DFT results

Crystal & Space group & Functional & Result & observed \\
\hline
Zr3Al & I4/mmm & r2SCAN meta-GGA & D$_{calc}$ 5.89 g/cm^3; ΔE vs. competing phases 34 meV/atom; cohesion energy 5.44 eV per atom; density of states at the Fermi energy 0.94 per eV per atom & Zr3Al (Pm-3m): density 5.971 g/cm³ (X-ray density) \\
Hf$_5$Cd$_2$B$_8$ & P$\bar{3}$m1 & r2SCAN meta-GGA & compression modulus 175 GPa & - \\